BaMg3 (P63/mmc), (0001) surface, 8.0 Å film; PBEsol; work function Φ 2.64 eV
Ga2PoSe4 (I4/m), (1 0 0) surface plane, film thickness 3.8 Å; LDA; work function Φ 6.05 eV
CaAg2Ga intermetallic (R-3m), (10-10) surface plane, film thickness 5.2 Å; PBEsol; work function Φ 3.31 eV
CoAlGe (cobalt aluminum germanide) (P4/nmm), (1 0 0) surface plane, film thickness 7.8 Å; r2SCAN; work function Φ 4.80 eV